Simulation summary

crystal  symmetry  method  remark  result
Y6SnSb2Te3  C2/m  r2SCAN+rVV10  -  ΔEf -1.5 eV/atom
HfSrK2H8  I-4, No. 82  r2SCAN  -  calculated minimum vertical band gap in the presence of SOC 2.59 eV
Al9CrO18B2  P1, No. 1  r2SCAN+U  -  single-crystal elastic constant C44 86.4 GPa; single-crystal elastic constant C55 80.6 GPa; single-crystal elastic constant C66 101 GPa; single-crystal elastic constant C14 5.4 GPa; single-crystal elastic constant C15 0.3 GPa; single-crystal elastic constant C16 -1.2 GPa
AgCu8Sc3  P3m1, No. 156  r2SCAN  metallic, and in good metals electrons carry most of the heat  K/G 2.62; longitudinal elastic wave velocity (vl) 5.06 km/s; transverse elastic wave velocity vt 2.55 km/s; average sound velocity 2.86 km/s; Debye temp. 350 K; minimum lattice thermal conductivity 0.96 W m⁻¹ K⁻¹
Na4CuO3  Cc  r2SCAN+U  -  distance to the convex hull 28 meV/atom; mass density 2.93 g/cm³
Li4FeNbO6  C2  r2SCAN+U  -  electron mass parallel to the b-axis 9.3 mₑ; effective mass of electrons along the crystallographic a axis 17 mₑ; electron effective mass perpendicular to the ab plane 21 mₑ
Ni3Ho2Si5  Ibam, No. 72  r2SCAN  -  incompressibility 147 GPa
Rh5Ba2Ge4  Fmmm, No. 69  r2SCAN  -  electron occupation of the 4p subshell per germanium atom 2.8; mean energy of the filled germanium 4p states measured from the Fermi level -3.65 eV